Calculated properties

Formula  Space group  Case  Method  Result
RuCrTa2  P4/mmm  -  BLYP  lowest optical phonon at the zone centre (negative if imaginary) 87.54 cm⁻¹
γ-TaNO  -  -3% axial strain in the [001] direction  DFT (r2SCAN)  lowest optical phonon at the zone centre (negative if imaginary) 56.61 cm⁻¹; mean electronic relative permittivity 6.763; long-wavelength refractive index (mean over directions) 2.601
Hg2Br3I  Cm  -  DFT (LDA)  lowest optical phonon at the zone centre (negative if imaginary) 13.60 cm⁻¹
AlZn2V  P4/mmm  -  PET-OMAD-S (machine-learned potential)  lowest optical phonon at the zone centre (negative if imaginary) 169.2 cm⁻¹
NiFe2Mn  I4/mmm  -  PET-OMat-S (machine-learned potential)  lowest optical phonon at the zone centre (negative if imaginary) 193.8 cm⁻¹
ordered Hf0.5Zr0.5O2  Cmmm  pressure: 6 GPa  DFT (r2SCAN)  lowest optical phonon at the zone centre (negative if imaginary) 92.36 cm⁻¹; mean lattice thermal conductivity at 300 K 22.64 W/(m K); mean lattice thermal conductivity at 300 K with a single isotope of each element 22.88 W/(m K)
Ba4Ge3O10  I4/mmm  +1.5% uniaxial strain along [110]  DFT-PBEsol  lowest optical phonon at the zone centre (negative if imaginary) 63.51 cm⁻¹
InHg2CuSe4  I-4  biaxially strained by +0.5% in the (001) plane  DFT (r2SCAN)  lowest optical phonon at the zone centre (negative if imaginary) 28.14 cm⁻¹